Simulation summary

We ran r2SCAN+rVV10 on rev-vdW-DF2 geometries on an ordered monolayer of the phosphonic acid C10H6F17O3P (R-PO(OH)2 → RPO3H* + ½ H2, R = 1H,1H,2H,2H-perfluorodecyl) on unmodified nickel (111) (1-molecule cell, 2.4 molecules/nm²) (remark: this kind of calculation missed its lab check; such changes were mostly too negative) and found that its Φ_coated − Φ_uncoated is 0.22 eV.

When an ordered monolayer of the phosphonic acid C11H25O4P (R-PO(OH)2 → RPO3H* + H*, R = 11-hydroxyundecyl, H* on a surface anion) on bare rutile SnO2(110) (4.66 molecules per nm², 2 per cell) is calculated with r2SCAN+rVV10 on rev-vdW-DF2 geometries (remark: this kind of calculation missed its lab check; sensitive to the slab's thickness; such changes were mostly too negative; not every molecule is bonded to the surface; a proton has passed between the heads, so the equation gives their average form), the coating-induced work function change Δφ from the vacuum level shift under flat-band conditions is -1.06 eV.

When an ordered monolayer of the carboxylic acid C13H26O2 (R-COOH → RCOO* + H*, R = dodecyl, H* on a surface anion) on bare tetragonal SrTiO3(001), TiO2-ended (3-molecule cell, 4.95 molecules/nm²) is calculated with optB88-vdW on rev-vdW-DF2 geometries (remark: this kind of calculation missed its lab check; such changes were mostly too negative), the coating-induced work function change Δφ from the vacuum level shift under flat-band conditions is -0.83 eV.

We ran r2SCAN+rVV10 on rev-vdW-DF2 geometries on an ordered monolayer of the carboxylic acid C8H8O2 (R-COOH → RCOO* + ½ H2, R = benzyl) on bare Mo(110) (4.09 molecules per nm², 2 per cell) (remark: this kind of calculation missed its lab check; such changes were mostly too negative; a carboxylate has bent over, and binds through its carbon too) and found that its Φ_coated − Φ_uncoated is -0.73 eV.

When an ordered monolayer of the amine C4H11N (R-NH2 → RNH2*, R = butyl) on pristine AlN(10-10) (2-molecule cell, 4.32 molecules/nm²) is calculated with optB88-vdW on rev-vdW-DF2 geometries (remark: this kind of calculation missed its lab check; such changes were mostly too negative; protons moved, so the layer isn't quite the equation's product), the coating-induced work function change Δφ from the vacuum level shift under flat-band conditions is -0.37 eV.

We ran rev-vdW-DF2 on an ordered monolayer of the amine C4H11N (R-NH2 → RNH2*, R = butyl) on bare Rh(111) (4.6 molecules per nm², 2 per cell) (remark: this kind of calculation missed its lab check; such changes were mostly too negative) and found that its Φ_coated − Φ_uncoated is -3.13 eV.

When an ordered monolayer of the aminosilane C16H37NSi (O-H* + R-SiMe2(NMe2) → O-SiMe2R* + HNMe2, R = dodecyl) on 4H-SiC(0001), with one OH on each top Si atom (2.44 molecules per nm², 1 per cell) is calculated with r2SCAN+rVV10 on rev-vdW-DF2 geometries (remark: this kind of calculation missed its lab check; on the hexagonally stacked one of this polytype's two terraces; such changes were mostly too negative; the uncoated slab has two close forms, which differ in work function), the coating-induced work function change Δφ from the vacuum level shift under flat-band conditions is -0.16 eV.

We ran BEEF-vdW on rev-vdW-DF2 geometries on an ordered monolayer of the carboxylic acid C11H5F17O2 (R-COOH → RCOO* + ½ H2, R = 1H,1H,2H,2H-perfluorodecyl) on bare NiAl(110) (3.46 molecules per nm², 2 per cell) (remark: this kind of calculation missed its lab check; such changes were mostly too negative) and found that its Φ_coated − Φ_uncoated is 0.18 eV.